Computed values

hybrid DFT (HSE06) gives Li₂ZnSiS₂Te₂ in C2 a calculated smallest direct gap of 2.708 eV and a median optical transition energy E_med of 6.376 eV.